amorphous SiO2 with 4.1 OH per nm², bis(cyclopentadienyl)nickel adsorbed on a full inhibitor layer of (dimethylamino)trimethylsilane (bound by SiMe3(NMe2) + H* → SiC3H9* + C2H7N; 2.8 per nm²), 1.45 nm² cell by transition-state theory on optB88-vdW//r2SCAN+rVV10 (remark: not checked against measurements; one patch of a glass that a learned potential made; the slab has a lower form; with estimated vibrations) → Arrhenius activation energy for molecular desorption (250 °C) 0.63 eV, 150 °C rate constant for desorption as the intact molecule, as log10(k/s⁻¹) 8.6, 250 °C rate constant for desorption as the intact molecule, as log10(k/s⁻¹) 10.1, 350 °C rate constant for desorption as the intact molecule, as log10(k/s⁻¹) 11.1
amorphous HfO₂ surface with an OH density of 6.7 nm⁻², tetraisopropoxohafnium adsorbed on a full inhibitor layer of aniline (bound by aniline + OH* → C6H6N* + H2O; 4.2 per nm²), 1.19 nm² cell by transition-state theory on rev-vdW-DF2//r2SCAN+rVV10 (remark: not checked against measurements; crowded by its periodic images; one patch of a glass that a learned potential made; with estimated vibrations) → Arrhenius activation energy for molecular desorption (250 °C) 0.76 eV, 150 °C rate constant for desorption as the intact molecule, as log10(k/s⁻¹) 10.8, 250 °C rate constant for desorption as the intact molecule, as log10(k/s⁻¹) 12.5
bare TiN(100), MoO2Cl2 adsorbed on a full inhibitor layer of 1,2-ethanedithiol (bound by ethanedithiol → C2H5S2* + ½ H2; 3.4 per nm²), 1.78 nm² cell by transition-state theory on optB88-vdW//r2SCAN+rVV10 (remark: not checked against measurements; the inhibitors move aside, over an unknown barrier; the reference layer relaxed to a lower form; with estimated vibrations) → Arrhenius activation energy for molecular desorption (400 °C) 1.89 eV, 250 °C rate constant for desorption as the intact molecule, as log10(k/s⁻¹) 0.9, 400 °C rate constant for desorption as the intact molecule, as log10(k/s⁻¹) 5.0, 550 °C rate constant for desorption as the intact molecule, as log10(k/s⁻¹) 7.6
bare Mo(110), MoCl5 adsorbed on a full inhibitor layer of benzoic acid (bound by PhCOOH → C7H5O2* + ½ H2; 2.0 per nm²), less one molecule per cell,, 1.54 nm² cell by transition-state theory on r2SCAN+rVV10 (remark: not checked against measurements; the adsorbed precursor has a lower state, perhaps behind a barrier; with estimated vibrations) → Arrhenius activation energy for molecular desorption (400 °C) 6.64 eV, log10 of the attempt frequency for molecular desorption in s⁻¹ at 400 °C 18.1, 250 °C rate constant for desorption as the intact molecule, as log10(k/s⁻¹) -46.0, 400 °C rate constant for desorption as the intact molecule, as log10(k/s⁻¹) -31.7, 550 °C rate constant for desorption as the intact molecule, as log10(k/s⁻¹) -22.6
clean (0001) surface of ruthenium, bis(cyclopentadienyl)nickel adsorbed on a full inhibitor layer of aniline (bound by aniline → C6H6N* + ½ H2; 1.9 per nm²), less one molecule per cell,, 1.57 nm² cell by transition-state theory on r2SCAN+rVV10 (remark: not checked against measurements; with estimated vibrations) → Arrhenius activation energy for molecular desorption (250 °C) 3.47 eV, log10 of the attempt frequency for molecular desorption in s⁻¹ at 250 °C 19.5, 150 °C rate constant for desorption as the intact molecule, as log10(k/s⁻¹) -21.8, 250 °C rate constant for desorption as the intact molecule, as log10(k/s⁻¹) -13.9, 350 °C rate constant for desorption as the intact molecule, as log10(k/s⁻¹) -8.5
clean (110) surface of tungsten, HfCl4 adsorbed on a full inhibitor layer of (tert-butyl)(dimethylamino)dimethylsilane (bound by SiMe2(tBu)(NMe2) → SiC8H20N* + ½ H2; 2.0 per nm²), less one molecule per cell,, 1.48 nm² cell by transition-state theory on rev-vdW-DF2//r2SCAN+rVV10 (remark: not checked against measurements; with estimated vibrations) → Arrhenius activation energy for molecular desorption (250 °C) 2.94 eV, 150 °C rate constant for desorption as the intact molecule, as log10(k/s⁻¹) -16.8, 250 °C rate constant for desorption as the intact molecule, as log10(k/s⁻¹) -10.0, 350 °C rate constant for desorption as the intact molecule, as log10(k/s⁻¹) -5.5
bare Cu(111), RuO4 adsorbed on a full inhibitor layer of butyl(dimethylamino)dimethylsilane (bound by SiMe2(nBu)(NMe2) → SiC8H20N* + ½ H2; 1.3 per nm²), 1.48 nm² cell by transition-state theory on r2SCAN+rVV10 (remark: not checked against measurements; with estimated vibrations) → Arrhenius activation energy for molecular desorption (250 °C) 4.07 eV, log10 of the attempt frequency for molecular desorption in s⁻¹ at 250 °C 17.0, 150 °C rate constant for desorption as the intact molecule, as log10(k/s⁻¹) -31.4, 250 °C rate constant for desorption as the intact molecule, as log10(k/s⁻¹) -22.2, 350 °C rate constant for desorption as the intact molecule, as log10(k/s⁻¹) -15.9
a-MoO₃ surface (4.1 OH nm⁻²) representing the native oxide of molybdenum, tetrakis(dimethylamido)hafnium adsorbed on a full inhibitor layer of butylphosphonic acid (bound by BuPO3H2 + OH* → PC4H10O3* + H2O; 3.4 per nm²), less one molecule per cell,, 1.46 nm² cell by transition-state theory on HSE06-D3(BJ)//r2SCAN+rVV10 (remark: not checked against measurements; its electronic state is in doubt; may be too low, as electrons probably enter the slab's coarsely sampled conduction band; one patch of a glass that a learned potential made; the reference layer relaxed to a lower form; with estimated vibrations) → Arrhenius activation energy for molecular desorption (250 °C) 1.47 eV, 150 °C rate constant for desorption as the intact molecule, as log10(k/s⁻¹) 2.8, 250 °C rate constant for desorption as the intact molecule, as log10(k/s⁻¹) 6.2, 350 °C rate constant for desorption as the intact molecule, as log10(k/s⁻¹) 8.5
disordered RuO₂ on Ru(0001) with an OH density of 3.8 nm⁻² (ruthenium native-oxide model), bis(ethylcyclopentadienyl)ruthenium adsorbed on a full inhibitor layer of acetic acid (bound by AcOH + OH* → C2H3O2* + H2O; 3.8 per nm²), 1.57 nm² cell by transition-state theory on rev-vdW-DF2//r2SCAN+rVV10 (remark: not checked against measurements; its electronic state is in doubt; one patch of a glass that a learned potential made; with estimated vibrations) → Arrhenius activation energy for molecular desorption (250 °C) 0.81 eV, 150 °C rate constant for desorption as the intact molecule, as log10(k/s⁻¹) 8.5, 250 °C rate constant for desorption as the intact molecule, as log10(k/s⁻¹) 10.4, 350 °C rate constant for desorption as the intact molecule, as log10(k/s⁻¹) 11.6
native oxide of tungsten, modeled as amorphous WO₃ with 4.1 OH per nm², tetrakis(dimethylamido)hafnium adsorbed on a full inhibitor layer of 3-hexyne (bound by hexyne + H* → C6H11*; 2.7 per nm²), less one molecule per cell,, 1.46 nm² cell by transition-state theory on r2SCAN+rVV10 (remark: not checked against measurements; one patch of a glass that a learned potential made; with estimated vibrations) → Arrhenius activation energy for molecular desorption (250 °C) 0.85 eV, log10 of the attempt frequency for molecular desorption in s⁻¹ at 250 °C 19.1, 150 °C rate constant for desorption as the intact molecule, as log10(k/s⁻¹) 9.0, 250 °C rate constant for desorption as the intact molecule, as log10(k/s⁻¹) 10.9, 350 °C rate constant for desorption as the intact molecule, as log10(k/s⁻¹) 12.2